Calculations on one Cr atom on free-standing graphene with a six-atom hole (one ring) whose 6 rim atoms each carry one F (where it lands) with r2SCAN+rVV10 yield a Bader charge of Cr of 0.92 e, a Hirshfeld moment of Cr of 4.18 μB, a net spin moment of 4 μB and a shortest Cr-C distance of 1.95 Å.
With r2SCAN+rVV10, we obtain for one Cr atom on free-standing monolayer h-BN with a single N vacancy (where it lands from below) a Bader charge of Cr of 0.52 e, a Hirshfeld moment of Cr of 2.78 μB, a net spin moment of 3 μB and a shortest Cr-B distance of 2.03 Å.
With r2SCAN+rVV10, we obtain for one chromium atom on free-standing monolayer 1H-WSe2 with oxygen in place of one selenium of the upper face (deposited from above, final relaxed position) a Bader charge of Cr of 0.57 e, a Hirshfeld moment of Cr of 4.92 μB, a net spin moment of 6 μB, a shortest Cr-O distance of 2.14 Å, a shortest Cr-Se distance of 2.72 Å and a shortest Cr-W distance of 3.09 Å.
Calculations on chromium on a ruthenium site at a coherent twin boundary (CTB) on (10-12) in hexagonal Ru in P63/mmc with DFT-r2SCAN yield a Bader charge of Cr (on the tighter site in the fault plane) of 0.81 e, a distance from Cr to its nearest atom (on the tighter site in the fault plane) of 2.476 Å, a Bader charge of Cr (far from the fault) of 0.86 e, a distance from Cr to its nearest atom (far from the fault) of 2.621 Å and a relaxation volume (far from the fault) of -0.9 Å³.
Calculations on a Cr-for-Cu substitution in tetragonal Al2Cu in I4/mcm with DFT-r2SCAN yield a Bader charge of Cr of -1.24 e, a magnetic moment of Cr of 2.59 μB, a relaxation volume of 5.0 Å³, a shortest Cr-Cu distance of 2.43 Å and a shortest Cr-Al distance of 2.57 Å.
With rev-vdW-DF2, we obtain for single Cr atom on freestanding pristine monolayer 1H-NbS2 (at the site where it adsorbs) a Bader charge of Cr of 0.94 e, a Hirshfeld moment of Cr of 2.69 μB, a net spin moment of 2.5 μB, a shortest Cr-S distance of 2.18 Å and a shortest Cr-Nb distance of 2.92 Å.
Calculations on Cr on Sc's site at the antiphase boundary on (111) in Al3Sc in Pm-3m (with a shift of 1/2[1-10]) with DFT-r2SCAN yield a Bader charge of Cr (on the site nearest the fault plane) of 0.04 e, a distance from Cr to its nearest atom (on the site nearest the fault plane) of 2.702 Å, a Bader charge of Cr (far from the fault) of 0.21 e, a distance from Cr to its nearest atom (far from the fault) of 2.835 Å and a relaxation volume (far from the fault) of -6.5 Å³.
With r2SCAN on r2SCAN+rVV10 geometries, we obtain for a Cr atom (bonded to 6 C) of intact adsorbed Cr(CO)6 on p(2×2) asymmetric-dimer reconstruction of clean Si(100) (0.85 nm⁻² coverage) a Bader charge of Cr (ground state) of 1.23 e.